DFT results

Within r²SCAN+U, Cr$_{2}$LaSr$_{3}$O$_{8}$ (No. 38) is found to have a formation energy of -3.0 eV/atom.
Within r²SCAN, Zn$_{2}$Au$_{4}$Y (No. 139) is found to have an Im ε$_{inter}$ at ħω = 0.5 eV of 79, an Im ε$_{inter}$ at ħω = 0.75 eV of 42, an Im ε$_{inter}$ at ħω = 1 eV of 25, an Im ε$_{inter}$ at ħω = 1.25 eV of 19, an Im ε$_{inter}$ at ħω = 1.5 eV of 20 and an Im ε$_{inter}$ at ħω = 2 eV of 18.